Calculated properties

Si(001)-2×1:H (otherwise fully H-covered) at +1.5% in-plane strain, reaction Cl* + H* → HCl(g) (recombinative desorption) at the two atoms of one dimer (Si-Cl and Si-H), surface supercell of 2.44 nm²; HSE06-D3(BJ)//r²SCAN+rVV10 with a ωB97M-V cluster correction (remark: r2SCAN+rVV10 missed its lab check on barriers; a bare dimer is flat rather than buckled in some state; no saddle was found; on this stretched face a flat dimer may be lower); activation energy Ea 3.12 eV
Si0.5Ge0.5(100)-(2×1), with one H on each dimer atom, reaction Ge-H* + SiH2Cl2 → Ge-Cl* + SiH3Cl, 1.22 nm² cell; HSE06-D3(BJ)//r²SCAN+rVV10 (remark: r2SCAN+rVV10 missed its lab check on barriers; one random arrangement of the alloy); activation barrier from the adsorbed state 1.35 eV; transition-state energy relative to the separated reactants 0.90 eV
glassy GeO2, reaction Ge-O + HF → Ge-F + H-O of one molecule with one Ge-O bond, at the bond site of the lowest-energy saddle point identified; rev-vdW-DF2 on r²SCAN+rVV10 geometries (remark: barely checked against measurements; a learned potential made the glass; probably about 0.2 eV too low, to judge by coupled cluster on molecules; the attacked bond doesn't fully break); E_act with respect to the molecule's most favorable state next to the bond 0.38 eV
amorphous SiO2 with 4.1 OH per nm², carrying the product of O-H* + Ru(C6H6)(chd) → O-Ru(C6H6)(chd·H)*, reaction Ru(C6H6)(chd·H)* + H2 → RuH(C6H6)(chd·H)* + H* (with that H on an atom that held the fragment, and then RuC12H16 leaves to the gas), supercell area of 1.45 nm²; optB88-vdW//r²SCAN+rVV10 (remark: not checked against measurements; a lower path may exist; one patch of a glass that a learned potential made; the precursor's own reaction is doubtful; the reference surface relaxed to a lower form; the slab has a lower form); activation barrier from the adsorbed state 0.86 eV; transition-state energy relative to the separated reactants 0.75 eV
bare 4H-SiC(11-20), etch step CH3F(g) → CH3 (on 1 Si) + F (on 1 Si) (CH3F breaking its C-F bond), cell area 1.07 nm²; HSE06-D3(BJ)//r²SCAN+rVV10 (remark: not checked against measurements; a lower path may exist; a spin crossing wasn't calculated); activation energy from the adsorbed state 0.94 eV; transition-state energy relative to the separated reactants 0.20 eV
amorphous Si3N4 with 4.3 F and 4.3 NH per nm², reaction F* + MoCl5 → Cl* + MoFCl4, 1.16 nm² cell; HSE06-D3(BJ)//r²SCAN+rVV10 (remark: r2SCAN+rVV10 missed its lab check on barriers; a lower path may exist; its edge-sharing tetrahedra may be unusually reactive; one patch of a glass that a learned potential made; the slab has a lower form); activation barrier from the adsorbed state 1.58 eV; transition-state energy relative to the separated reactants 0.42 eV
Ge(001)-2×1:H (otherwise fully H-covered) at −1.5% in-plane strain, reaction Cl* + H* → HCl(g) (recombinative desorption; both atoms leave one Ge atom) with both atoms from the first of two neighbouring top atoms that aren't dimerised (GeH-Cl and GeH-H), surface supercell of 2.48 nm²; rev-vdW-DF2//r²SCAN+rVV10 (remark: r2SCAN+rVV10 missed its lab check on barriers); activation energy Ea 1.63 eV; reverse barrier from the adsorbed products 0.66 eV
fluorinated anatase TiO2(001), with 4.7 terminal F per nm², etch step HBr(g) → Br (on 1 Ti) + H (on 1 O) (HBr splitting its H-Br bond, starting over Ti and O), 1.28 nm² cell; ωB97M-V//r²SCAN+rVV10 (remark: not checked against measurements; a higher saddle may lie on the way; the saddle covers only a later part of the step); activation energy from the adsorbed state 0.38 eV; transition-state energy relative to the separated reactants 0.06 eV; largest cumulative energy rise between any state and a later one on the reaction pathway 0.38 eV